First-principles data

Within LC-ωPBE-D3(BJ)/SMD//B3LYP-D4, the aqueous cleavage of the Si-Si bond of SiH-Si at a corner of a ten-atom cage cut from silicon and capped with H, as on a (111) face (a cluster model of silicon) by F⁻ (3 further explicit waters, etchant at 1 mol/L, associative path) (remark: this method missed its lab check) is found to have a Gibbs energy of the reactant complex relative to the separated reactants (25 °C) of 31.9 kJ/mol, a Gibbs energy of the first transition state relative to the separated reactants (Si-F forms, 25 °C) of 80.1 kJ/mol, a Gibbs energy of the first intermediate relative to the separated reactants (adduct, 25 °C) of 68.6 kJ/mol, a Gibbs energy of the second intermediate relative to the separated reactants (with the bond broken and a new group on the center, 25 °C) of 113.8 kJ/mol, a Gibbs energy of the third intermediate relative to the separated reactants (with the bond broken and a new group on the center, 25 °C) of 129.2 kJ/mol and a Gibbs energy of the fourth transition state relative to the separated reactants (H transfer, 25 °C) of 127.5 kJ/mol.

the reaction cod* → cyclo[CH2CH2CHCHCH2CHCHCH]* + H* on Al-terminated θ-CuAl2(001) (cod: 1,5-cyclooctadiene) was studied in optB88-vdW//rev-vdW-DF2 (remark: not checked against measurements), where its reaction energy (each species adsorbed separately) equals 0.10 eV.

O2* → 2 O* on CH2CHCH2-precovered Ir(111) (1.9 CH2CHCH2/nm²) (1.03 nm² of surface per periodic cell) was studied in RPBE//rev-vdW-DF2 (remark: not checked against measurements), where its reaction energy (each species adsorbed separately) equals -2.01 eV.

A Zn atom (bonded to 4 O; 3.14 Å from the defect) at interstitial H (charge +1; as a hydroxyl; nearest metals Ga at 2.5 Å, Zn at 2.7 Å, Zn at 2.7 Å, In at 2.8 Å and Zn at 2.8 Å) in InGaZnO4 (amorphous, quench rate = 3 K/ps) was studied in LAK on r2SCAN geometries (remark: such values missed their lab check; a learned potential made the glass), where its quadrupole coupling C_Q of ⁶⁷Zn equals -11.2 MHz.

Within ωB97M-V//PBE0-D3(BJ), gaseous Ir(C5Me5)(C2H4)2 is found to have a ground-state spin multiplicity of 1.

Within ωB97M-V//ωB97X-D3(BJ), the unimolecular gas-phase decomposition of the rearranged CoHCl2 monocation to CoCl2⁺ + H (remark: not checked against measurements) is found to have a dissociation energy at 0 K of 3.82 eV.

An In atom (with a share of the trapped electrons; neighbours O at 2.14, 2.18, 2.19, 2.22 and 2.38 Å; nearest metal Ga at 2.68 Å; 1.9 Å from the defect) at an O vacancy (charge 0; the missing O was bonded to 2 In and 2 Ga; nearest metals Ga at 1.5 Å, In at 1.9 Å, In at 2.3 Å, Ga at 2.5 Å and Ga at 3.4 Å) in a-InGaO (In:Ga = 1:2) was studied in r²SCAN (remark: not checked against measurements; a learned potential made the glass; with the core hole its sign may differ), where its initial-state In 1s binding-energy shift (relative to its element's mean in the defect-free film) equals -0.26 eV and its initial-state In 1s binding-energy shift (relative to the same atom without the defect) equals 0.33 eV.

The etch step (*O)2SiF2 + MeOH(g) → (*O)SiF2(OCH3) + *OH (MeOH breaking the Si-O back bond; once the site has reacted with 1 HF) on amorphous SiO2 with a surface OH density of 4.1 nm⁻² (1.45 nm² slab cell, reaction at the Si with starting bonds of 1.57 and 1.58 Å to F and 1.59 and 1.61 Å to O, of which the 1.61 Å one is cleaved) was studied in transition-state theory on RPBE//r2SCAN+rVV10 (remark: r2SCAN+rVV10 missed its lab check on barriers; a higher saddle may lie on the way; one patch of a glass that a learned potential made; one site of one small amorphous model; the surface is metastable, as it has a lower form), where its log10 of the rate of crossing the barrier in s⁻¹ (from the gas at 1 Torr, per free site, 250 °C) equals -11.1, its log10 of the rate of crossing the barrier in s⁻¹ (from the gas at 1 Torr, per free site, 600 °C) equals -5.9, its log10 of the rate constant of crossing the barrier in s⁻¹ (from the adsorbed state, 25 °C) equals -15.0, its log10 of the rate constant of crossing the barrier in s⁻¹ (from the adsorbed state, 250 °C) equals -3.5 and its log10 of the rate constant of crossing the barrier in s⁻¹ (from the adsorbed state, 600 °C) equals 2.6.

a free-standing (100) slab of polar orthorhombic (Pca21) ZrO2 with 12 cation layers (without surface passivation, polar axis along [001]) was studied in r2SCAN+rVV10 (remark: the same calculation in HSE06 missed its lab check; the k-mesh can miss a band edge), where its ionisation energy (from the bulk band edge, mean of both faces) equals 7.79 eV.

an excess Ca atom dissolved in OSG (SiCOH) with 1 methyl : 3 Si (q = 0, average of the lowest-energy sites of the cells) was studied in PBEsol on r2SCAN geometries (remark: not checked against measurements; the glass is a bond-switching model), where its solution energy (against bulk Ca) equals -0.39 eV and its solution energy (against a free Ca atom) equals -2.49 eV.

Within transition-state theory on r2SCAN+rVV10, the reaction MoF6 → MoF5* + F* on clean Cu(100) surface (surface cell area 1.01 nm², p = 10 Pa) (remark: this method missed its lab check on sticking probabilities; the product can fall back, so it assumes a further step that takes 1 s) is found to have a log10 of the net rate per site in s⁻¹, ignoring competing reactions (150 °C) of -4.2, a log10 of the net rate per site in s⁻¹, ignoring competing reactions (250 °C) of -3.3, a log10 of the net rate per site in s⁻¹, ignoring competing reactions (350 °C) of -2.8 and a log10 of the net rate per site in s⁻¹, ignoring competing reactions (450 °C) of -2.4.

A C atom (bonded to 3 H and O; one of 4 alike) of intact adsorbed Hf(OMe)4 on Si3N4 (amorphous, 4.3 NH2 + 4.3 NH per nm²) (0.86 nm⁻² coverage) was studied in PBEsol ΔSCF on r2SCAN+rVV10 geometries (remark: not checked against measurements; one small patch, and a learned potential made the glass; the surface is metastable, as it has a lower form), where its core-level C 1s binding-energy shift (relative to C bonded to 3 H and O in gaseous Hf(OMe)4) equals -1.49 eV.

Within HSE06, a gallium dangling bond back-bonded to three nitrogen atoms near the interface of SiO2 with the (1-100) surface of GaN (GaN side of interface 1, d = 0.6 Å) (remark: one site in one model; one charge is only metastable; this method failed its lab check on Si and SiC) is found to have a vertical level above valence band of GaN (charge -1 to 0) of 2.65 eV, a relaxation energy after the vertical transition (charge -1 to 0) of 1.09 eV and a mass-weighted displacement ΔQ between the charge states (0/-1) of 3.4 amu^½ Å.

Within HSE06-D3(BJ)//r2SCAN+rVV10, the reaction Ru(tmm)(CO)3 → Ru(tmm)(CO)2* + CO (Ru(tmm)(CO)3 = tricarbonyl(trimethylenemethane)ruthenium) at a full inhibitor layer of butylphosphonic acid (bound by BuPO3H2 + OH* → PC4H10O3* + H2O; 3.3 per nm²) on amorphous HfO2 with 6.7 OH/nm² (cell footprint 1.19 nm²) (remark: not checked against measurements; a higher saddle may lie on the way; an unconfirmed saddle; one patch of a glass that a learned potential made) is found to have a transition-state energy (relative to the separated reactants) of 2.78 eV, an activation barrier (from the adsorbed state) of 3.39 eV and a shift of the transition-state energy by the inhibitor (inhibited less uninhibited surface, each at its best site) of 2.07 eV.

The reaction MeOH → OMe* + H* (dissociative adsorption) on Ru(0001), with a quarter layer of O in hcp hollows (2×2) (1.01 nm² cell) was studied in rev-vdW-DF2//r2SCAN+rVV10 (remark: r2SCAN+rVV10 missed its lab check on barriers), where its activation barrier (from the adsorbed state) equals 0.68 eV, its transition-state energy (relative to the separated reactants) equals -0.30 eV and its reverse barrier equals 0.01 eV.

substitutional N at the O site in an amorphous SiO2 stack between W(110) electrodes with 1.8 extra O/nm² (interface 1, 1.3 Å from the electrode's outermost plane, site bonded to 1 Si and 2 W, 8.8×10¹³ /cm²) was studied in PBEsol (remark: one site in one model), where its number of Bader electrons that the electrode gains from the defect equals -0.36 and its Bader charge of the N atom equals -1.74 e.

Within RPBE at r2SCAN's lattice, a defect pair of a substitutional As dopant and the C interstitial (As_Si–C_i) in diamond cubic silicon (charge -1, Cs symmetry, local vibrational mode: the 2nd highest of 2, mainly a stretch of As-C) is found to have a harmonic wavenumber (64-site cell, one k-point) of 714 cm-1.

the bimolecular abstraction CuI + SiH3 → Cu + SiH3I in the gas phase was studied in ωB97M-V//ωB97X-D3(BJ) (remark: this method missed its lab check on transition metals' reaction enthalpies), where its reaction enthalpy at 298 K equals -36.3 kJ/mol, its Gibbs energy of reaction at 100 °C and 1 bar equals -22.8 kJ/mol, its Gibbs energy of reaction at 200 °C and 1 bar equals -19.2 kJ/mol, its Gibbs energy of reaction at 300 °C and 1 bar equals -15.7 kJ/mol and its Gibbs energy of reaction at 400 °C and 1 bar equals -12.3 kJ/mol.

Within r2SCAN+rVV10, the reaction NH2* + H* → NH3(g) (recombinative desorption) at two neighbouring top atoms (Ga-NH2 and Ga-H) on GaN (0001) (otherwise H-covered, in-plane strain: +1.5%) (75% H coverage of the top-layer atoms, lateral cell area 1.08 nm²) (remark: not checked against measurements) is found to have a reaction energy (to the separated products) of 2.56 eV, a reaction energy (to the adsorbed products, before desorption) of 0.83 eV and a desorption energy of the gaseous product of 1.73 eV.

Within PBEsol, the Σ51 (117)[1-10] symmetric tilt grain boundary in rock-salt HfN (remark: not checked against measurements; the cut leaves faces that lie above the crystal's plain ones; may depend on the cell's size) is found to have a work of separation of 2.59 J/m².

Within PBEsol, a defect pair of a Ta substitutional on Ti and a Ti vacancy (Ta_Ti–V_Ti) in delta-titanium nitride (at the lowest point of the migration energy curve) (remark: not checked against measurements) is found to have a relaxation volume of -0.5 Å³.

Within r2SCAN on r2SCAN+rVV10 geometries, the reaction Si-O + H2 → Si-H + H-O of one molecule with one Si-O bond in amorphous SiOCN with 11 at.% H (Si40O40N18C10H14 model) (mean value for 3 representative bonds) (remark: the same calculation in r2SCAN+rVV10 missed its lab check on reaction energies; the glass is a bond-switching model; at some sites the attacked bond doesn't fully break) is found to have a reaction energy (from the free gas and the empty glass, negative if favourable) of 2.09 eV.

Within r2SCAN+rVV10//rev-vdW-DF2, the reaction Mo((CH3)3CN)2(N(CH3)2)2(g) + 6 (CH3)3CNH2(g) → Mo(s) + 12 CH3CH2CH3(g) + 5 N2(g) (remark: this method missed its lab check, putting depositions too far uphill) is found to have an electronic reaction energy of -1.53 eV, a reaction free energy with each gas at 1 bar (200 °C) of -9.67 eV, a reaction free energy with each gas at 1 bar (300 °C) of -11.20 eV and a reaction free energy with each gas at 1 bar (400 °C) of -12.71 eV.

Within ωB97M-V//PBE0-D3(BJ), the gas-phase reaction Zn(C2H5)I → Zn(C2H5) + I (remark: not checked against measurements) is found to have a reaction enthalpy at 298 K of 323.1 kJ/mol.